DFT results

According to r2SCAN, Na2Zn6O7 in C2/m has a magnetization M of 0.00 Bohr magnetons per atom. At the r²SCAN+U level, monoclinic AgFe₂O₄ in P2/m shows a magnetization M of 0.04 Bohr magnetons per atom. According to PBE, cubic KLi₂Sb in Fm3̄m has a magnetization M of 0.00 Bohr magnetons per atom. At the r²SCAN+rVV10 level, hexagonal BaBiCs in P6̄2m shows a magnetization M of 0.00 Bohr magnetons per atom.